First-principles data

Compound, Space group, Case, experiment, Method, Result
YBO3, Cmcm, -, -, r²SCAN, ρ 4.50 g/cm³; decomposition energy (negative if stable) -82 meV per atom; E_coh 7.14 eV/atom
VMg2O3, "P-3m1, #164", -, -, r²SCAN+U, cell volume per atom 9.5 Å^3/atom
Hg2CdTeSe2, Cmc21, (010) surface, -, r²SCAN+rVV10, specific surface energy 0.28 J/m²
MnCoN2, "R-3m, #166", -, -, r²SCAN, formation enthalpy -0.15 eV/atom
A15 V3As, Pm-3n, -, -, r²SCAN, cell volume per atom 13.0 Å^3/atom
SiO2, C2/m, -, "SiO2 (hexagonal): density 2650 kg/m³ (298 K); SiO2 (α-quartz, P3121): cohesive energy 6.41 eV per atom", r²SCAN, ρ 1.68 g/cm³; decomposition energy (negative if stable) 20 meV per atom; E_coh 6.45 eV/atom
Zn2InPN4, Pmn21, -, -, HSE06, calculated E_gap 2.86 eV
TaCoNi2, Amm2, -, -, r²SCAN, bulk modulus B 231 GPa
Co4Fe, "I4/m, #87", -, -, r²SCAN, relative mass increase Δm/m0 for the first S uptake step 29.3 %
PtCaGe (101), "Pnma, #62", -, -, r²SCAN, specific surface energy 0.79 J/m²
Co4MnTh (21-31), "P-6m2, #187", -, -, r²SCAN, specific surface energy 1.95 J/m²
ZnCd2S3, "Imm2, #44", -, -, r²SCAN, cell volume per atom 23.3 Å^3/atom